Calculated properties

Q: What does GGA-PBEsol give for ordered YSn0.75Si1.25 [C2] (remark: doubtful: the cell and its end members may not have kept one structure)?
A: The excess enthalpy over a mechanical mixture of I41/amd YSi2 and I41/amd YSn2 is 76.13 meV atom⁻¹.